According to B3LYP-D4/C-PCM with 12 explicit outer waters, the aqueous species Pt(NH3)(H2O)3²⁺ (S = 0 state in square-planar geometry) has a d_av(Pt–N_ammine) of 2.034 Å, a mean platinum–oxygen distance for inner-sphere water ligands of 2.056 Å, a count of donated hydrogen bonds to outer-sphere water of 8 and a number of H-bonds accepted by the solute from the outer waters of 2.